IrCo3Mo4 (space group Pmm2) / r²SCAN / lattice constant a 4.301 Å / lattice parameter b 5.310 Å / lattice parameter c 4.656 Å / ρ 11.76 g/cm^3 / ⟨d_NN⟩ 2.609 Å / minimum first-shell distance around Mo 2.591 Å